First-principles data

## O vacancy with 2 neighbouring Y substituted for 2 Hf, in the near-interface region of the monoclinic HfO₂(001)/amorphous SiO₂ stack, 0.2 Å into the monoclinic HfO2 from interface 1
TASK results
remark: one site in one model; a metastable level in HSE06; the same calculation in HSE06 missed its lab check
trap energy above the monoclinic HfO₂ valence band, -1/-2 transition: 3.00 eV